DFT results

* H-covered Si(111) at 11.7 H atoms/nm², starting from the clean (2×2) reconstruction with adatoms and rest atoms, reaction 1/2 H2(g) → H(surface), 1.53 nm² slab cell: rev-vdW-DF2//r2SCAN+rVV10 (remark: r2SCAN+rVV10 missed its lab check on metals; a rebuilt layer, which a real surface needn't reach) integral reaction energy at this coverage, averaged from zero coverage -0.64 eV, mean energy change of the reaction on going from 10.4 nm⁻² to this coverage -0.13 eV
* hydroxylated m-HfO2(001) (7.6 bridging OH nm⁻²) after exchange of 7.6 OH nm⁻² for Cl, reaction OH(surface) + HCl(g) → Cl(surface) + H2O(g), 1.05 nm² slab cell: RPBE//r2SCAN+rVV10 (remark: not checked against measurements) integral reaction energy at this coverage, averaged from zero coverage 0.29 eV, mean energy change of the reaction on going from 5.7 nm⁻² to this coverage 0.97 eV
* clean Cu(111) surface after uptake of 18.2 O atoms/nm², reaction 1/2 O2(g) → O(surface), 0.66 nm² slab cell: r2SCAN+rVV10 (remark: this method missed its lab check; a rebuilt layer, which a real surface needn't reach; r2SCAN+rVV10's magnetism here may be an artefact) integral reaction energy at this coverage, averaged from zero coverage -1.54 eV, mean energy change of the reaction on going from 13.7 nm⁻² to this coverage -1.33 eV
* clean Al(110) surface after uptake of 17.8 N atoms/nm², reaction N(g) → N(surface), 0.90 nm² slab cell: rev-vdW-DF2//r2SCAN+rVV10 (remark: r2SCAN+rVV10 missed its lab check; a rebuilt layer, which a real surface needn't reach) integral reaction energy at this coverage, averaged from zero coverage -7.43 eV
* reconstruction of the clean β-phase Si3N4 (0001) face, with 0.7 N removed per nm² and 3 F put in place of each, reaction N(surface) + 3 HF(g) → 3 F(surface) + NH3(g), 1.50 nm² slab cell: HSE06//r2SCAN+rVV10 (remark: not checked against measurements; a rebuilt layer, which a real surface needn't reach; its edge-sharing tetrahedra may be unusually reactive) integral reaction energy at this coverage, averaged from zero coverage -7.96 eV